DFT results

Crystal; Case; Method; C-Si-N bond angle [deg]; Smallest Cl–Si–Cl bond angle [deg]; Maximum Cl–Si–Cl valence angle [deg]; Smallest ∠(Cl–Si–N) [deg]; Largest ∠Cl–Si–N [deg]
gaseous SiCl3(dmp); name: trichloro(3-dimethylaminopropyl)silane; ωB97X-D3(BJ); 72; 103; 111; 76; 176